DFT results

With r²SCAN+rVV10, we obtain for S5I2O18 (space group C2/c) a mean atoms-in-molecules (AIM) basin volume for S of 3.9 Å^3, a mean atoms-in-molecules (AIM) basin volume for I of 23.4 Å^3 and a mean atoms-in-molecules (AIM) basin volume for O of 15.5 Å^3.
With r2SCAN, we obtain for orthorhombic Si2N3H (space group Cmc21, no. 36) a mean atoms-in-molecules (AIM) basin volume for Si of 3.1 Å^3, a mean atoms-in-molecules (AIM) basin volume for N of 16.8 Å^3 and a mean atoms-in-molecules (AIM) basin volume for H of 3.5 Å^3.
Calculations on orthorhombic Sc4SbS2 (space group Cmcm, no. 63) with r2SCAN yield a mean atoms-in-molecules (AIM) basin volume for Sc of 13.2 Å^3, a mean atoms-in-molecules (AIM) basin volume for Sb of 39.0 Å^3 and a mean atoms-in-molecules (AIM) basin volume for S of 25.5 Å^3.
Calculations on orthorhombic PrFe(CN)6·4H2O (space group Cmcm, no. 63) with r²SCAN+rVV10 yield a mean atoms-in-molecules (AIM) basin volume for Pr of 17.0 Å^3, a mean atoms-in-molecules (AIM) basin volume for Fe of 7.7 Å^3, a mean atoms-in-molecules (AIM) basin volume for C of 10.9 Å^3, a mean atoms-in-molecules (AIM) basin volume for O of 19.7 Å^3, a mean atoms-in-molecules (AIM) basin volume for N of 20.9 Å^3 and a mean atoms-in-molecules (AIM) basin volume for H of 2.2 Å^3.
With r2SCAN, we obtain for La5RhZn4 (space group P4/mmm) a mean atoms-in-molecules (AIM) basin volume for La of 24.6 Å^3, a mean atoms-in-molecules (AIM) basin volume for Rh of 27.1 Å^3 and a mean atoms-in-molecules (AIM) basin volume for Zn of 26.7 Å^3.
Calculations on orthorhombic YMg5Pd (space group Cmcm, no. 63) with r2SCAN yield a mean atoms-in-molecules (AIM) basin volume for Y of 19.2 Å^3, a mean atoms-in-molecules (AIM) basin volume for Mg of 17.5 Å^3 and a mean atoms-in-molecules (AIM) basin volume for Pd of 47.7 Å^3.
Calculations on trigonal Li2HfBr6 (space group P-31c, no. 163) with r²SCAN+rVV10 yield a mean atoms-in-molecules (AIM) basin volume for Li of 3.8 Å^3, a mean atoms-in-molecules (AIM) basin volume for Hf of 12.4 Å^3 and a mean atoms-in-molecules (AIM) basin volume for Br of 36.2 Å^3.
With r²SCAN+rVV10, we obtain for InGa4Sb5 (space group R3m) a mean atoms-in-molecules (AIM) basin volume for In of 26.0 Å^3, a mean atoms-in-molecules (AIM) basin volume for Ga of 21.0 Å^3 and a mean atoms-in-molecules (AIM) basin volume for Sb of 37.3 Å^3.
With r²SCAN+U+rVV10, we obtain for rhombohedral NiMnI4 (space group R-3m, no. 166) a mean atoms-in-molecules (AIM) basin volume for Ni of 12.9 Å^3, a mean atoms-in-molecules (AIM) basin volume for Mn of 13.2 Å^3 and a mean atoms-in-molecules (AIM) basin volume for I of 41.2 Å^3.
With r2SCAN, we obtain for LaCoSn3 (space group Cmmm) a mean atoms-in-molecules (AIM) basin volume for La of 23.8 Å^3, a mean atoms-in-molecules (AIM) basin volume for Co of 16.6 Å^3 and a mean atoms-in-molecules (AIM) basin volume for Sn of 27.5 Å^3.
With r2SCAN, we obtain for rhombohedral La6HfO12 (space group R-3, no. 148) a mean atoms-in-molecules (AIM) basin volume for La of 18.7 Å^3, a mean atoms-in-molecules (AIM) basin volume for Hf of 10.5 Å^3 and a mean atoms-in-molecules (AIM) basin volume for O of 15.6 Å^3.
Calculations on monoclinic Ba2SrIn2Sb4 (space group C2/m, no. 12) with r²SCAN+rVV10 yield a mean atoms-in-molecules (AIM) basin volume for Ba of 30.5 Å^3, a mean atoms-in-molecules (AIM) basin volume for Sr of 20.6 Å^3, a mean atoms-in-molecules (AIM) basin volume for In of 26.1 Å^3 and a mean atoms-in-molecules (AIM) basin volume for Sb of 45.6 Å^3.
With r²SCAN+U, we obtain for tetragonal Rb3V2Cl2F5 (space group I4/mmm, no. 139) a mean atoms-in-molecules (AIM) basin volume for Rb of 23.3 Å^3, a mean atoms-in-molecules (AIM) basin volume for V of 10.8 Å^3, a mean atoms-in-molecules (AIM) basin volume for Cl of 31.3 Å^3 and a mean atoms-in-molecules (AIM) basin volume for F of 14.1 Å^3.
With r²SCAN+U, we obtain for CsUF6 (space group R-3) a mean atoms-in-molecules (AIM) basin volume for Cs of 35.5 Å^3, a mean atoms-in-molecules (AIM) basin volume for U of 15.4 Å^3 and a mean atoms-in-molecules (AIM) basin volume for F of 17.2 Å^3.
Calculations on triclinic C15H16INORu (space group P-1, no. 2) with r²SCAN+rVV10 yield a mean atoms-in-molecules (AIM) basin volume for N of 12.3 Å^3, a mean atoms-in-molecules (AIM) basin volume for H of 6.5 Å^3, a mean atoms-in-molecules (AIM) basin volume for Ru of 15.8 Å^3, a mean atoms-in-molecules (AIM) basin volume for C of 9.6 Å^3, a mean atoms-in-molecules (AIM) basin volume for O of 20.1 Å^3 and a mean atoms-in-molecules (AIM) basin volume for I of 51.4 Å^3.
With r²SCAN+U, we obtain for trigonal Rb3Li2NpCl9 (space group P-3m1, no. 164) a mean atoms-in-molecules (AIM) basin volume for Rb of 29.9 Å^3, a mean atoms-in-molecules (AIM) basin volume for Li of 3.8 Å^3, a mean atoms-in-molecules (AIM) basin volume for Np of 18.0 Å^3 and a mean atoms-in-molecules (AIM) basin volume for Cl of 34.1 Å^3.
Calculations on Zr4SiC2 (space group Cmcm) with r2SCAN yield a mean atoms-in-molecules (AIM) basin volume for Zr of 14.3 Å^3, a mean atoms-in-molecules (AIM) basin volume for Si of 25.2 Å^3 and a mean atoms-in-molecules (AIM) basin volume for C of 15.3 Å^3.
Calculations on monoclinic K3NpO4(O2)2 (space group P21/c, no. 14) with r2SCAN yield a mean atoms-in-molecules (AIM) basin volume for K of 20.0 Å^3, a mean atoms-in-molecules (AIM) basin volume for Np of 14.2 Å^3 and a mean atoms-in-molecules (AIM) basin volume for O of 16.6 Å^3.
With r2SCAN, we obtain for tetragonal MgNi2Ga (space group P4/mmm, no. 123) a mean atoms-in-molecules (AIM) basin volume for Mg of 5.4 Å^3, a mean atoms-in-molecules (AIM) basin volume for Ni of 16.7 Å^3 and a mean atoms-in-molecules (AIM) basin volume for Ga of 12.4 Å^3.
With r2SCAN, we obtain for hexagonal SrPt3Al2 (space group P6/mmm, no. 191) a mean atoms-in-molecules (AIM) basin volume for Sr of 17.7 Å^3, a mean atoms-in-molecules (AIM) basin volume for Pt of 26.4 Å^3 and a mean atoms-in-molecules (AIM) basin volume for Al of 6.3 Å^3.
Calculations on orthorhombic Sr2ScGaS5 (space group Cmc21, no. 36) with r2SCAN yield a mean atoms-in-molecules (AIM) basin volume for Sr of 18.5 Å^3, a mean atoms-in-molecules (AIM) basin volume for Sc of 10.3 Å^3, a mean atoms-in-molecules (AIM) basin volume for Ga of 12.2 Å^3 and a mean atoms-in-molecules (AIM) basin volume for S of 29.4 Å^3.
With r²SCAN+rVV10, we obtain for orthorhombic Sr2ZnAs2 (space group Ibam, no. 72) a mean atoms-in-molecules (AIM) basin volume for Sr of 20.4 Å^3, a mean atoms-in-molecules (AIM) basin volume for Zn of 14.4 Å^3 and a mean atoms-in-molecules (AIM) basin volume for As of 38.8 Å^3.
Calculations on triclinic AgMoF6 (space group P-1, no. 2) with r²SCAN+U yield a mean atoms-in-molecules (AIM) basin volume for Ag of 19.9 Å^3, a mean atoms-in-molecules (AIM) basin volume for Mo of 9.0 Å^3 and a mean atoms-in-molecules (AIM) basin volume for F of 15.6 Å^3.
With r2SCAN, we obtain for CuZrTiS4 (space group Imma) a mean atoms-in-molecules (AIM) basin volume for Cu of 13.7 Å^3, a mean atoms-in-molecules (AIM) basin volume for Zr of 12.5 Å^3, a mean atoms-in-molecules (AIM) basin volume for Ti of 9.5 Å^3 and a mean atoms-in-molecules (AIM) basin volume for S of 24.3 Å^3.